{"formula": "Ca2AlO4", "sg": "I4/mmm", "xc": "DFT (LDA)", "mean density of states in a window of roughly ±0.4 eV centred on E_F [states/eV per atom]": 0.721}
{"formula": "trigonal MgV2O4", "sg": "P3m1, no. 156", "case": "Mn-on-vanadium substitution (Mn_V) (site 6 of 6), substitution level 1/12", "xc": "r²SCAN+rVV10", "mean density of states in a window of roughly ±0.4 eV centred on E_F [states/eV per atom]": 0.393, "spin polarization P close to the Fermi level [%]": 99.71, "net spin magnetic moment per cell [μB]": 26, "largest atomic spin magnetic moment [μB]": 4.085}
{"formula": "tetragonal TiNb2Ru6Al3", "sg": "I4/mmm, no. 139", "case": "neutral Ru monovacancy (V_Ru) (next to 4 Al and 4 Nb), 24-site supercell", "xc": "rev-vdW-DF2", "mean density of states in a window of roughly ±0.4 eV centred on E_F [states/eV per atom]": 0.408}
{"formula": "Mg3Y3PdCuGa", "sg": "P-6", "xc": "vdW-DF-cx", "mean density of states in a window of roughly ±0.4 eV centred on E_F [states/eV per atom]": 0.739}
{"formula": "monoclinic Sc6N5", "sg": "C2/m, no. 12", "case": "neutral N monovacancy (V_N) (site 2 of 3), 33-site supercell", "xc": "vdW-DF3-opt2", "mean density of states in a window of roughly ±0.4 eV centred on E_F [states/eV per atom]": 0.297}
{"formula": "epsilon-TaN", "sg": "P-62m, no. 189", "case": "Pd-on-Ta substitution (Pd_Ta) (3-fold site), substitution level 1/18", "xc": "hybrid DFT (HSE06)", "mean density of states in a window of roughly ±0.4 eV centred on E_F [states/eV per atom]": 0.161}
{"formula": "tetragonal Ti2Nb2Mo2CoCu", "sg": "P-4m2, no. 115", "xc": "optB88-vdW", "mean density of states in a window of roughly ±0.4 eV centred on E_F [states/eV per atom]": 0.889}
{"formula": "hexagonal MgYIn", "sg": "P-62m, no. 189", "case": "Zn-on-Mg substitution (Zn_Mg), Zn doping level: 16.7%", "xc": "HISS", "mean density of states in a window of roughly ±0.4 eV centred on E_F [states/eV per atom]": 0.168}
{"formula": "orthorhombic Nb2NiSi2", "sg": "Immm, no. 71", "xc": "rVV10", "mean density of states in a window of roughly ±0.4 eV centred on E_F [states/eV per atom]": 0.369}
{"formula": "cubic Rh3Sn7", "sg": "Im-3m, no. 229", "case": "neutral Sn monovacancy (V_Sn) (4-fold site), 40-site supercell", "xc": "DFT (LDA)", "mean density of states in a window of roughly ±0.4 eV centred on E_F [states/eV per atom]": 0.390}
{"formula": "tetragonal Y2ScAs2", "sg": "P4/mbm, no. 127", "case": "P-on-As substitution (P_As), substitution level 1/12", "xc": "hybrid DFT (HSE06)", "mean density of states in a window of roughly ±0.4 eV centred on E_F [states/eV per atom]": 0.580}
{"formula": "InAlPSb", "sg": "P3m1", "case": "neutral Al interstitial, 36-atom cell", "xc": "DFT-PBEsol", "mean density of states in a window of roughly ±0.4 eV centred on E_F [states/eV per atom]": 0.227}
{"formula": "Ti4Zr2C5", "sg": "R-3m", "case": "neutral C vacancy (5-fold site), 33-atom cell", "xc": "r²SCAN+D3(BJ)-ATM", "mean density of states in a window of roughly ±0.4 eV centred on E_F [states/eV per atom]": 0.552}
{"formula": "tetragonal NiZnAs", "sg": "P4/nmm, no. 129", "xc": "OFR2", "mean density of states in a window of roughly ±0.4 eV centred on E_F [states/eV per atom]": 0.457}
{"formula": "tetragonal Mn4VFeGe2N2", "sg": "I422, no. 97", "xc": "LAK", "remark": "doubtful", "mean density of states in a window of roughly ±0.4 eV centred on E_F [states/eV per atom]": 0.594, "spin polarization P close to the Fermi level [%]": -31.66}
{"formula": "trigonal ordered Ta0.5Nb0.5C", "sg": "P-3m1, no. 164", "case": "Cl-on-C substitution (Cl_C) (next to 4 Nb and 1 Ta), substitution level 1/16", "xc": "DFT (r2SCAN)", "mean density of states in a window of roughly ±0.4 eV centred on E_F [states/eV per atom]": 0.363}
{"formula": "Mg3ZnGa4", "sg": "P-1", "case": "neutral Zn vacancy, 32-atom cell", "xc": "r²SCAN+D4", "mean density of states in a window of roughly ±0.4 eV centred on E_F [states/eV per atom]": 0.327}
{"formula": "tetragonal ordered W0.5Mo0.5Ge0.25Si1.75", "sg": "P4mm, no. 99", "xc": "DFT-PBEsol", "mean density of states in a window of roughly ±0.4 eV centred on E_F [states/eV per atom]": 0.146}
{"formula": "tetragonal Au12CuIn3", "sg": "P4/mmm, no. 123", "case": "neutral In on the Au site (In_Au) (site 1 of 5), 32-site supercell", "xc": "DFT-PBEsol", "remark": "doubtful", "mean density of states in a window of roughly ±0.4 eV centred on E_F [states/eV per atom]": 0.344}
{"formula": "orthorhombic Au6Ag5Ge", "sg": "Immm, no. 71", "case": "neutral Ag on the Au site (Ag_Au) (next to 6 Ag, 4 Au and 2 Ge), 36-site supercell", "xc": "r²SCAN+SOC", "mean density of states in a window of roughly ±0.4 eV centred on E_F [states/eV per atom]": 0.298}
{"formula": "monoclinic HfTa2Nb2C5", "sg": "C2/m, no. 12", "case": "Si-on-C substitution (Si_C) (next to 1 Hf, 2 Nb and 3 Ta), substitution level 1/15", "xc": "r²SCAN+SOC", "mean density of states in a window of roughly ±0.4 eV centred on E_F [states/eV per atom]": 0.314}
{"formula": "orthorhombic AuCuAl", "sg": "Ama2, no. 40", "xc": "hybrid DFT (HSE06)", "remark": "doubtful", "mean density of states in a window of roughly ±0.4 eV centred on E_F [states/eV per atom]": 0.212}
{"formula": "tetragonal Fe5Co2Pd2Ni", "sg": "P4/mmm, no. 123", "xc": "DFT-PBEsol", "mean density of states in a window of roughly ±0.4 eV centred on E_F [states/eV per atom]": 0.867, "spin polarization P close to the Fermi level [%]": -52.24, "largest atomic spin magnetic moment [μB]": 2.807}
{"formula": "orthorhombic ordered Sr0.375Ca0.625", "sg": "Cmmm, no. 65", "case": "Na-on-Ca substitution (Na_Ca) (site 2 of 3), substitution level 1/20", "xc": "optB88-vdW", "mean density of states in a window of roughly ±0.4 eV centred on E_F [states/eV per atom]": 1.270}